compound  case  functional  result
m-phase Hf0.5Zr0.5O2 (P21/c) with a germanium content of 6.25% of all cations  clamped to the polar phase's (111) plane at +2% biaxial strain, in its own lowest orientation, one quasi-random Hf15Zr15Ge2O64 cell  r²SCAN+rVV10  effective CN of Ge 5.7; mean bond length around Ge 1.936 angstrom; effective CN of Hf 6.7; mean bond length around Hf 2.124 angstrom; effective CN of Zr 6.6; mean bond length around Zr 2.132 angstrom
Pca2₁ ZrO2 with 6.25% Ge on the cation sites  (001) film at +2% biaxial strain, one quasi-random Zr30Ge2O64 cell  r²SCAN+rVV10  effective CN of Ge 5.2; mean bond length around Ge 1.901 angstrom; effective CN of Zr 6.2; mean bond length around Zr 2.138 angstrom; effective CN of O 3.1; mean bond length around O 2.118 angstrom